Computed values

single Au atom adsorbed on Pd(100) / DFT-PBEsol / exchange-reaction energy with a surface atom 0.140 eV
hydroxylated monoclinic HfO2(001), with 7.6 bridging OH per nm², etch step *Hf + *OH + HF(g) + NH3(g) → *Hf-F + H2O(g) + NH3(g) (HF turning OH into H2O, with NH3 as the proton's relay), 1.06 nm² cell / r2SCAN+rVV10 (remark: the saddle covers only a later part of the step) / change in activation energy on including zero-point energy, with the barrier taken from the path's initial configuration -0.10 eV / ZPE correction to the transition-state energy (vs. separated reactants) 0.13 eV
Sb_3 cluster on W(110) with a 1/2 ML (2×1) O overlayer in threefold hollows, lowest flat-lying form / r2SCAN+rVV10 / smallest Sb-Sb separation within the cluster 2.89 Å / shortest bond length to surface W 2.72 Å / Bader net charge on the supported cluster (positive = electron-deficient) -0.12 e / m_s of the cluster (Hirshfeld, net) 0.0 Bohr magnetons / adhesion energy from a single-point free-cluster reference at the supported geometry (positive if bound) 7.56 eV
amorphous Ga-Zn oxide (Ga:Zn = 1:1), Ga atom (bonded to 4 O; 3.34 Å from the defect) at an O vacancy (charge 0; the missing O was bonded to 2 Ga and 1 Zn; nearest metals Zn at 1.5 Å, Ga at 1.6 Å, Ga at 2.5 Å, Zn at 3.0 Å and Ga at 3.3 Å) / HSE06 on r2SCAN geometries (remark: such values missed their lab check; a learned potential made the glass) / ⁷¹Ga quadrupole coupling C_Q (eQV_zz/h) -11.3 MHz
ZnF₂(110) with a single extra ZnF₂ formula unit, reaction Zn(Me2amd)* + F* → ZnF(Me2amd)(g) (Me2amd = N,N'-dimethylacetamidinate) at the added Zn atom (originally bonded to 5 F), 1.65 nm² cell / HSE06-D3(BJ)//r2SCAN+rVV10 (remark: not checked against measurements) / ΔE_des of the etch product 2.45 eV
B at the Ru(0001)/N-terminated wurtzite AlN(0001̄) coincidence interface, most stable interstitial site, one solute atom per 0.76 nm², matched at 4:3 surface cells, rotated by 30°, AlN strained by 0.5% and 0.5% / DFT (r2SCAN) (remark: not checked against measurements; an idealized interface, with no sites tried inside the AlN) / segregation energy from interstitial solution in bulk ruthenium (negative when the solute is bound) -0.84 eV
zinc-blende GaAs, Mo interstitial (Moᵢ), net spin 2 μB at charge +2 and 1 μB at charge +1 / DD-r2SCAN (remark: such barriers missed their lab check, and real ones can be far lower) / Marcus electron-capture barrier, q = +2 1.07 eV / nonradiative hole capture barrier in the Marcus approximation, charge state +1 before capture 0.07 eV
amorphous In-Ga mixed oxide with a molar In-to-Ga ratio of 1:1, Ga atom (with a share of the trapped electrons; neighbours O at 1.90, 1.90, 1.93 and 1.95 Å; nearest metal In at 2.96 Å; 1.85 Å from the defect) at an O vacancy (charge 0; the missing O was bonded to 3 In and 1 Ga; nearest metals In at 1.7 Å, Ga at 1.8 Å, In at 2.2 Å, In at 2.6 Å and Ga at 3.0 Å) / LAK on r2SCAN geometries (remark: such values missed their lab check; a learned potential made the glass) / ⁷¹Ga quadrupole coupling C_Q (eQV_zz/h) -8.8 MHz / asymmetry η_Q of the quadrupole coupling tensor 0.77
F diffusion toward the bulk at the Sc-terminated ScSi(010) surface, axes c < a < b, 1.7 F atoms/nm², from its most stable site on the surface to that up to 2.15 Å deep / RPBE on rescaled rev-vdW-DF2 geometries (remark: not checked against measurements; the saddle leads to a state with a displaced host atom) / overall activation barrier E_a (not ZPE-corrected) 3.70 eV
Al(CH₃)₂Cl adsorbed on Br-precovered (8.6 nm⁻²) Al-terminated Al₃Ti(110), 1.4 nm² cell / rev-vdW-DF2 (remark: this method missed its lab check on clean surfaces; the surface itself rearranges; the layer rearranges into a lower form than its reference; may include a further rebuilding of the surface) / adsorption energy ΔE_ads (exothermic negative) -0.28 eV
low-density amorphous InGaZnO₄ (mass density 4.75 g/cm³) containing an O_i defect, at a site where it rests at charge 0 as a peroxide ion, with O bonded to Ga at 1.91 Å, In at 2.21 Å, and O bonded to Zn at 2.06 Å, In at 2.22 Å, Fermi level at the conduction band minimum, against ½O2 / HSE06 (relaxed in HSE06) (remark: a learned potential made the glass; not checked against measurements, and a related check on crystals missed; one site in one model; a lower form exists) / charged-state formation energy (q = 0) 0.82 eV
dissociation of adsorbed HCOOH into COOH* and H* on Ru(101̄5) bearing 1.2 2,4-dimethylpentadienyl per nm², 1.69 nm² cell, dmpd: 2,4-dimethylpentadienyl / harmonic transition-state theory on r2SCAN+rVV10//rev-vdW-DF2 (remark: the same calculation in rev-vdW-DF2 missed its lab check on clean surfaces' barriers; any barrier to entering the layer is left out) / common logarithm of the reaction probability per surface collision from the gas phase at 300 °C, layer blocking not included 0.0
the second transition state in the aqueous cleavage of the Si-Sb bond of SiH2(OH)-SbH2 (a cluster model of antimony-doped silicon) by OH⁻ with N(CH3)4⁺, 3 further explicit waters, etchant at 1 mol/L, its parts already together, direct path with no adduct; at this point: H transfer / B3LYP-D4/C-PCM / interatomic distance r(Si-Sb) for the bond to the departing group 4.307 Å / imag. freq. (abs. value) 1234 1/cm
low-cristobalite SiO₂(101) (single-silanol coverage: 4.9 nm⁻²), band of the O-H stretch of weakly hydrogen-bonded OH bonded to Si (4 modes per cell) at the reacting site before the step O-MoOCl3* + H → O-MoOCl2* + HCl (earlier: MoOCl4 binds at O-H and loses Cl as HCl), 1.6 nm² cell / DFT-PBEsol (remark: not checked against measurements; rough, from few k-points) / integrated IR absorption intensity per cell, summed over both in-plane polarisations 1100 km/mol
ZnS in P6₃mc, wurtzite structure, in tension along [10-10], other stresses relaxed / DFT (r2SCAN) / σ_true at 1% tensile strain 0.96 GPa / σ_true at 2.5% tensile strain 2.42 GPa / σ_true at 5% tensile strain 4.76 GPa / σ_true at 7.5% tensile strain 7.04 GPa / σ_true at 10% tensile strain 9.10 GPa / σ_true at 12.5% tensile strain 10.9 GPa
CO₂ on the Al-terminated (101̄1) surface of Ni₂Al₃ / detailed balance with unit sticking on r2SCAN+rVV10//rev-vdW-DF2 (remark: the same calculation in rev-vdW-DF2 missed its lab check on binding energies) / log10 of the rate constant for desorption in s⁻¹ at 200 °C -5.0 / log10 of the rate constant for desorption in s⁻¹ at 300 °C -1.3 / log10 of the rate constant for desorption in s⁻¹ at 400 °C 1.4
interstitial H near the interface of SiO2 on Si(001) (model 2), 1.4 Å into the Si from interface 1, bonded to 2 Si at charge +1, bonded to 1 Si at charge -1 / hybrid DFT (HSE06) (remark: one site in one model; includes a wider rearrangement of the stack; this method missed its lab check; includes rebonding) / vertical trap level E_T − E_V(Si) for charge 0 → +1 -0.13 eV / E(q = +1, geometry of q = 0) − E(q = +1, relaxed geometry) 0.69 eV / 1D configuration coordinate offset ΔQ, charge states +1/0 10.6 amu^½ Å
Al₆Re in Cmcm, stoichiometric crystal / RPBE + transition-state theory with r2SCAN vibrations (remark: the same calculation in r2SCAN missed its lab check on diffusion in compounds; a lower path may exist) / E_a of Re net-transport diffusivity (not tracer) at 300 °C, ∥ c 4.33 eV / log10 D_Re (cm²/s) at 100 °C, ∥ c, net transport, not tracer -56.4 / log10 D_Re (cm²/s) at 300 °C, ∥ c, net transport, not tracer -36.0 / log10 D_Re (cm²/s) at 400 °C, ∥ c, net transport, not tracer -30.4
bare rutile SnO2(110), band of the Sn-Cl stretch of Cl bonded to Sn (one mode per cell) at the reacting site after the step MoO2Cl2 → MoO2Cl* + Cl*, 1.3 nm² cell / DFT-PBEsol (remark: such values missed their lab check in r2SCAN+rVV10; the product may have lower forms; less sure, as it couples to atoms that were held) / harm. freq. 343 1/cm
SiH₄ on Si-terminated tetragonal WSi₂(112) with 14.5 preadsorbed O atoms per nm², 1.24 nm² cell / RPBE//rev-vdW-DF2 (remark: the same calculation in rev-vdW-DF2 missed its lab check on clean surfaces; the surface itself rearranges; the layer has a lower arrangement that the search missed; may include a further rebuilding of the surface) / adsorption energy ΔE_ads (exothermic negative) 0.15 eV
diamond(111), with one H on each top C atom, ordered monolayer of the alkyne C12H5F17 (C-H* + R-C≡CH → C-CH=CHR*, R = 1H,1H,2H,2H-perfluorodecyl), 2.61 molecules per nm², 1 per cell / rev-vdW-DF2 (remark: this kind of calculation missed its lab check) / coating thickness t (highest atom of the surface before coating to highest atom of the monolayer, H ignored) 12.6 Å
clean Al(111) single-crystal surface, ordered monolayer of the carboxylic acid C7HF5O2 (R-COOH → RCOO* + ½ H2, R = pentafluorophenyl), 2.9 molecules per nm², 1 per cell / rev-vdW-DF2 (remark: this kind of calculation missed its lab check) / coating thickness t (highest atom of the surface before coating to highest atom of the monolayer, H ignored) 8.1 Å
amorphous In-Ga mixed oxide with a molar In-to-Ga ratio of 1:2, mean spectrum of 8 random O atoms, defect-free, quenched sample 7, 1 eV broadening, energy scale calibrated to ZnO's measured peak / r2SCAN with a full core hole (remark: not checked against measurements; a learned potential made the glass) / maximum cross-section σ_max of the 1st of 2 O K-edge absorption peaks 0.98 Mb / cross section at the 2nd of 2 maxima in the O K-edge NEXAFS 0.86 Mb
amorphous In-Ga-Zn oxide (In:Ga:Zn = 1:4:1), Ga atom (bonded to 4 O; 3.18 Å from the defect) at an O vacancy holding two H (charge 0; as two H on metals; the missing O was bonded to 3 Ga; nearest metals Ga at 2.1 Å, Ga at 2.3 Å, Ga at 2.9 Å, Zn at 3.0 Å and Ga at 3.2 Å) / LAK on r2SCAN geometries (remark: such values missed their lab check; a learned potential made the glass; includes a lasting rearrangement of the glass) / ⁷¹Ga quadrupole coupling C_Q (eQV_zz/h) 32.4 MHz
2H-AlN, C at the Al position (CAl), net spin 1 μB at charge -2 and 0 μB at charge -3, in a metastable form at charge -2 / DD-r2SCAN (remark: one charge is never the lowest (negative U)) / mass-weighted lattice relaxation ΔQ between the -2 and -3 charge states 1.45 amu^½ Å / max. atomic displacement, -2/-3 0.15 Å
Si₃N₄ capped with SiO₂, N atom (bonded to 1 H at 1.01 Å and 2 Si at 1.71 to 1.75 Å; 5.1 Å from the defect's centre; 2.9 Å into the amorphous Si3N4 from the other interface) at an N vacancy (charge 0; spin moment 1 μB; 5.8 Å into the amorphous Si3N4 from the interface) in a stack / PBEsol ΔSCF on HSE06 geometries (remark: atoms' shifts narrowly missed their lab check; one small model of the interface; the mean of any spin-split line; atoms move off their sites; a lower structure may be missing) / ΔE_B(N 1s) referenced to the average line position inside the a-Si₃N₄ layer without the defect 0.42 eV
single Zr atom adsorbed on Ag(100) / r2SCAN+rVV10 / shortest interatomic distance to Ag at the top of the lowest hopping barrier 2.65 Å / adatom z coordinate at the saddle point of the easiest hop, with the clean surface's topmost atom at z = 0 1.93 Å / Bader charge at the transition state for the most favourable hop 0.93 e / abs(m_s) of the adatom from Hirshfeld partitioning, saddle point of the lowest-barrier hop 1.88 Bohr magnetons
Si₀.₅Ge₀.₅(100)-(2×1) with one H per dimer atom plus 6.5 additional O per nm², recoil ejection of SiH from the surface, kick along the outward normal to the group SiH as a whole, which has 3 Si-O bonds to the surface and whose Si lies 1.21 Å below the highest atom, 1.22 nm² cell at 0 K / DFT (r2SCAN) / mean length of its Si-O bonds to the surface before the kick 1.63 Å / intra-group Si-H bond length in the unkicked structure 1.47 Å / net charge of the group from Bader analysis before the impulse 2.43 e / mean partial charge from Bader analysis on the oxygen attached to it before momentum transfer -1.57 e
acid dissociation [Mg(H₃SiO₄)(H₂O)₅]⁺ ⇌ [Mg(H₃SiO₄)(OH)(H₂O)₄] + H⁺ in water, ligand, in any protonation state: silicate / ωB97M-V/SMD//B3LYP-D4 with 12 explicit outer waters (remark: this method missed its lab check; the method's mean absolute error on like measurements is 1.6 log units) / acid dissociation exponent at 25 °C 9.6 / standard Gibbs free energy of reaction at 25 °C 54.5 kJ mol⁻¹
process HF + Ge(GeH₃)₃(OGeH₃) → GeF(GeH₃)₂(OGeH₃) + GeH₄ in the aqueous phase, undissociated molecules at 1 mol/L in pure water, no explicit solvent / r2SCAN-D4/SMD//B3LYP-D4 (remark: checked against only a few measurements; the continuum hydrates HF too weakly) / Δ_rG(25 °C) -48.0 kJ mol⁻¹
gaseous YEt2(OH)⁻, doublet, rearranged, anion of: diethyl(hydroxo)yttrium / ωB97X-D3(BJ) / vibrational zero-point energy 3.712 eV
amorphous Ta₂O₅ with 4.7 OH groups/nm², Cl atom (no bond to the surface; accepting 3 H bonds from O) of reacted SiCl4 (split into Cl3Si (on O) and Cl (with no bond to the surface)), coverage 0.79 per nm² / r2SCAN ΔSCF on r2SCAN+rVV10 geometries (remark: its lab check passed, but had no case like this; one small patch, and a learned potential made the glass; the surface is metastable, as it has a lower form; other products may be lower) / BE(Cl 2p3/2) relative to E_vac of the surface prior to adsorption (single-line experimental calibration) 201.56 eV